* ThLiSi (space group P-62m): r2SCAN mean atomic volume 21.7 Å^3/atom
* SnZnLi2 (space group F-43m): r2SCAN E_form -0.36 eV/atom
* CaLaNiH5 (space group I4mm): r2SCAN E_form -0.56 eV/atom
* Si(CN2)2 (space group P-4): r2SCAN+rVV10 E_form -0.21 eV/atom
* Ta2LiS4 (space group P-3m1): r2SCAN with the coupling to phonons Sommerfeld constant γ from r2SCAN 9.01 mJ/(mol K²)
* YSiH (space group Pnma): r2SCAN mean atomic volume 14.9 Å^3/atom
* SnI2O6F2 (space group P21): crystal optics for second-harmonic generation (r2SCAN's bands, shifted to HSE06's gap) minimum phase-matchable second-harmonic wavelength λSH 254 nm, refractive-index anisotropy at 800 nm 0.248, spatial walk-off in the optimum phase-matching direction for SHG of 800 nm light 5.4 °
* Tl2WO6Te (space group R3m): r2SCAN ε∞ (r2SCAN) 5.22
* BaCdGeS4 (space group I-4): r2SCAN total magnetic moment per atom 0.00 μB per atom
* HgNa2SiTe4 (space group I-42m): r2SCAN+rVV10 volumetric mass density 5.57 g/cm^3, formation energy ΔEcp relative to the most competing phases 26 meV per atom, E_coh 2.75 eV/atom
* Re2ThSi2 (space group I4/mmm): r2SCAN calculated Eg 0.00 eV
* TlBiS2 (space group R-3m): r2SCAN+rVV10 mh* along the heaviest direction 0.33 m_e, energy separation between the highest and second-highest valence bands at the VBM k-point 1.79 eV, minimum energy separation to the next conduction band for states near the CBM 1.35 eV, closest approach in energy of the top valence band to the next lower band around the VBM 1.68 eV
* Y2Ru2Al (space group P4/mbm): r2SCAN E_form -0.46 eV/atom
* CdMgSr (space group P-62m): r2SCAN (remark: the magnetic order is undecided) total magnetic moment per atom 0.05 μB per atom
* Li2NaBN2 (space group I4/mmm): HSE06 calculated Eg 3.43 eV
* LuPdZn (space group Pnma): r2SCAN+rVV10 fraction of incident solar radiation absorbed by a flat surface 37 %, −ε′/ε″ (633 nm) 0.35, R at 633 nm 63 %, daylight transmittance at a film thickness of 10 nm 28 %, reflectance difference between polarizations at 633 nm 15 points